DFT results

Task: estimate the DFT (LDA) result for La2Pt3Hg3 [Amm2, #38] (-1.6% (001) biaxial strain).
Answer: density of states within about 0.2 eV of the Fermi level 0.500 states/eV per atom